DFT results

When Ta on the Hf site in cubic CHf (Fm-3m) is calculated with RPBE on r2SCAN geometries (remark: not checked against measurements), the heat of solution of tantalum (references: bulk Ta and bulk Hf) is 0.28 eV. When an Na atom inserted into amorphous HfSiO4 (charge +1, Fermi level at mid-gap, mean over cells' lowest sites) is calculated with DD-PBE0 on r2SCAN geometries (remark: not checked against measurements; a learned potential made the glass; the glass settled further in some cells), the solution energy relative to an isolated Na atom is -3.94 eV. When Hf on Ru's site in RuTi (Pm-3m) (rich limits set by the pure elements or spontaneous vacancies, ignoring other compounds) is calculated with RPBE on r2SCAN geometries (remark: not checked against measurements; may not be converged with the cell's size), the heat of solution of bulk hafnium at the Ru-rich limit is 2.72 eV and the heat of solution of bulk hafnium at the Ti-rich limit is 1.24 eV. When I trapped at a vacancy of C in TaC (Fm-3m) (I next to 6 Ta and 12 C, including the vacancy's formation, I taken from HI with release of H2, removed C referred to the pure element) is calculated with r2SCAN (remark: not checked against measurements; the small cell strains the trapped impurity, raising its energy), the dissolution energy neglecting zero-point vibrations is 9.52 eV and the ZPE-corrected solution energy is 9.55 eV. We ran r2SCAN on Mo on Si's site in TiSi (Pnma) (rich limits set by the pure elements or spontaneous vacancies, ignoring other compounds) (remark: not checked against measurements) and found that its heat of solution of bulk molybdenum at the Ti-rich limit is 1.35 eV and its heat of solution of bulk molybdenum at the Si-rich limit is 2.96 eV. When interstitial I in Ni3Si (Pm-3m) (most stable site, I taken from HI with release of H2) is calculated with PBEsol on rescaled r2SCAN geometries (remark: not checked against measurements; the lowest interstitial has a host atom off its site, which may take a high barrier to reach; the whole cell distorts with the interstitial, so it may depend much on the cell's size; the small cell strains the interstitial, raising its energy), the dissolution energy neglecting zero-point vibrations is 7.39 eV and the energy of dissolution (r2SCAN ZPVE included) is 7.41 eV. We ran PBEsol on r2SCAN geometries on one excess Bi atom in hydrogenated a-SiN at 20 at.% H (charge +1, Fermi level at mid-gap, mean over cells' lowest sites) (remark: not checked against measurements; the glass is a bond-switching model; the guest binds to a flaw of the glass in some cells) and found that its E_sol vs. bulk Bi is 2.36 eV and its solution energy relative to an isolated Bi atom is -0.54 eV. We ran optB86b-vdW on r2SCAN geometries on Ga at a substitutional site in hexagonal Os (P63/mmc) (remark: not checked against measurements) and found that its E_sol(Ga) vs. bulk Ga is 0.87 eV. We ran optB86b-vdW on r2SCAN geometries on Be at a substitutional site in cubic Nb (Im-3m) (remark: not checked against measurements) and found that its E_sol(Be) vs. bulk Be is 0.66 eV. We ran optB86b-vdW on r2SCAN geometries on Rh on the Al site in cubic AlOs (Pm-3m) (rich limits set by the pure elements or spontaneous vacancies, ignoring other compounds) (remark: not checked against measurements) and found that its heat of solution of bulk rhodium at the Os-rich limit is 1.18 eV and its heat of solution of bulk rhodium at the Al-rich limit is 1.91 eV. We ran optB86b-vdW on r2SCAN geometries on Be on N's site in TiAlN2 (I41/amd) (an ordered alloy) (remark: not checked against measurements) and found that its defect formation energy of dissolved Be, chemical potentials set by bulk Be and N2 is 6.86 eV. We ran RPBE on r2SCAN geometries on Re on the Rh site in cubic AlRh (Pm-3m) (remark: not checked against measurements) and found that its heat of solution of rhenium (references: bulk Re and bulk Rh) is 1.74 eV. We ran RPBE on r2SCAN geometries on Li on the Mo site in orthorhombic CMo2 (Pbcn) (rich limits set by the pure elements or spontaneous vacancies, ignoring other compounds) (remark: not checked against measurements) and found that its heat of solution of bulk lithium at the Mo-rich limit is 0.70 eV and its heat of solution of bulk lithium at the C-rich limit is 0.42 eV. We ran RPBE on r2SCAN geometries on Re on Si's site in NiSi2 (Fm-3m) (rich limits set by the pure elements or spontaneous vacancies, ignoring other compounds) (remark: not checked against measurements) and found that its heat of solution of bulk rhenium at the Ni-rich limit is 0.97 eV and its heat of solution of bulk rhenium at the Si-rich limit is 1.44 eV. When an extra Ag atom in porous OSG (SiCOH) with CH3:Si = 2:3 (charge 0, mean over cells' lowest sites) is calculated with r2SCAN+rVV10 on r2SCAN geometries (remark: not checked against measurements; the glass is a bond-switching model), the E_sol vs. bulk Ag is 2.69 eV and the solution energy relative to an isolated Ag atom is -0.48 eV. We ran RPBE on r2SCAN geometries on a Re interstitial defect in hexagonal NNb (P-6m2) (remark: not checked against measurements) and found that its E_sol(Re) vs. bulk Re is 11.68 eV. We ran r2SCAN on a Ni interstitial defect in hexagonal NV (P-6m2) (remark: not checked against measurements) and found that its E_sol(Ni) vs. bulk Ni is 7.44 eV. When P trapped at a vacancy in Co (Fm-3m) (ferromagnetic, P next to 12 Co, including the vacancy's formation, P taken from P2 gas) is calculated with r2SCAN on rescaled RPBE geometries (remark: not checked against measurements; this functional tends to overestimate metals' moments), the dissolution energy neglecting zero-point vibrations is -1.08 eV and the solution energy including RPBE zero-point energy is -1.07 eV. We ran r2SCAN+rVV10 on rescaled r2SCAN geometries on one F atom captured by the O monovacancy in tetragonal O2Ru (P42/mnm) (F next to 3 Ru and 1 O, including the vacancy's formation, F taken from F2 gas, removed O referred to the pure element) (remark: not checked against measurements; run without spin, though r2SCAN would give the crystal moments) and found that its dissolution energy neglecting zero-point vibrations is -0.70 eV and its energy of dissolution (r2SCAN ZPVE included) is -0.66 eV. We ran PBEsol on r2SCAN geometries on Ru on the Ni site in trigonal Al3Ni2 (P-3m1) (remark: not checked against measurements) and found that its heat of solution of ruthenium (references: bulk Ru and bulk Ni) is 0.65 eV. We ran r2SCAN on Cd on the Ti site in cubic CTi (Fm-3m) (rich limits set by the pure elements or spontaneous vacancies, ignoring other compounds) (remark: not checked against measurements) and found that its heat of solution of bulk cadmium at the Ti-rich limit is 6.67 eV and its heat of solution of bulk cadmium at the C-rich limit is 5.87 eV. We ran PBEsol on r2SCAN geometries on Re on the Nb site in tetragonal N3Nb4 (I4/mmm) (the lowest of the inequivalent sites, rich limits set by the pure elements or spontaneous vacancies, ignoring other compounds) (remark: not checked against measurements) and found that its heat of solution of bulk rhenium at the Nb-rich limit is 2.03 eV and its heat of solution of bulk rhenium at the N-rich limit is 0.00 eV. We ran RPBE on r2SCAN geometries on Ir on the C site in hexagonal AlCTi2 (P63/mmc) (remark: not checked against measurements) and found that its heat of solution of iridium (references: bulk Ir, diamond-phase carbon) is 4.73 eV. When Na on the Ti site in tetragonal CNTi2 (I41/amd) (an ordered alloy) is calculated with PBEsol on r2SCAN geometries (remark: not checked against measurements), the heat of solution of sodium (references: bulk Na and bulk Ti) is 5.25 eV. When one Ne atom in non-crystalline Y2Si2O7 (at one cell's lowest site, centred 2.5 Å from the nearest atom of the undisturbed glass, closest contact Ne to O 2.59 Å) is calculated with r2SCAN on r2SCAN+rVV10 geometries (remark: not checked against measurements; a learned potential made the glass), the incorporation energy E_inc (free-gas reference, negative means bound) is 0.13 eV. When interstitial Cd in Ta2C (P-3m1) is calculated with optB86b-vdW on r2SCAN geometries (remark: not checked against measurements; it pushes an atom of C off its site), the E_sol(Cd) vs. bulk Cd is 8.09 eV. When Ag on the Ru site in cubic RuSi (Pm-3m) (rich limits set by the pure elements or spontaneous vacancies, ignoring other compounds) is calculated with PBEsol on r2SCAN geometries (remark: not checked against measurements; may not be converged with the cell's size), the heat of solution of bulk silver at the Ru-rich limit is 3.20 eV and the heat of solution of bulk silver at the Si-rich limit is 2.28 eV. We ran PBEsol on r2SCAN geometries on Li on the Pt site in cubic Al2Pt (Fm-3m) (rich limits set by the pure elements or spontaneous vacancies, ignoring other compounds) (remark: not checked against measurements) and found that its heat of solution of bulk lithium at the Pt-rich limit is 3.40 eV and its heat of solution of bulk lithium at the Al-rich limit is 0.80 eV. When K on Mo's site in MoC (P-6m2) (rich limits set by the pure elements or spontaneous vacancies, ignoring other compounds) is calculated with PBEsol on r2SCAN geometries (remark: not checked against measurements), the heat of solution of bulk potassium at the Mo-rich limit is 10.18 eV and the heat of solution of bulk potassium at the C-rich limit is 9.73 eV. When Ir on Si's site in Mo3Si (Pm-3n) is calculated with r2SCAN (remark: not checked against measurements), the heat of solution of iridium (references: bulk Ir and bulk Si) is 1.11 eV. When Sb on the W site in trigonal CW2 (P-31m) (rich limits set by the pure elements or spontaneous vacancies, ignoring other compounds) is calculated with PBEsol on r2SCAN geometries (remark: not checked against measurements), the heat of solution of bulk antimony at the W-rich limit is 4.31 eV and the heat of solution of bulk antimony at the C-rich limit is 4.20 eV. When one Ar atom in non-crystalline Ta3N5 (at one cell's lowest site, centred 2.61 Å from the nearest atom of the undisturbed glass, closest contact Ar to N 2.70 Å) is calculated with rev-vdW-DF2 on r2SCAN+rVV10 geometries (remark: not checked against measurements; a learned potential made the glass; bonds of the glass change), the incorporation energy E_inc (free-gas reference, negative means bound) is 1.11 eV.